Simulation summary

Q: What does DFT-LDA give for Mo$_{3}$S$_{5}$Te (Cm, No. 8)?
A: The calculated band gap is 0.67 eV.

Q: What does HSE06 hybrid DFT give for SnGe (Pmma, No. 51)?
A: The calculated band gap is 0.00 eV.

Q: What does HSE12 give for ZrPd2 (Fddd)?
A: The calculated band gap is 0.00 eV.

Q: What does r2SCAN meta-GGA give for PtTa (Cmcm, No. 63)?
A: The electronic density of states near the Fermi level (within about 0.2 eV) is 0.808 states/eV per atom, the average Fermi velocity is 3.313 10⁵ m/s, the G$_{Hill}$ is 64.96 GPa, the polycrystalline Young's modulus (Hill) is 179.5 GPa, the isotropically averaged Drude plasma energy is 4.500 eV and the product of resistivity and electron mean free path, averaged over directions is 11.83 10⁻¹⁶ Ω m².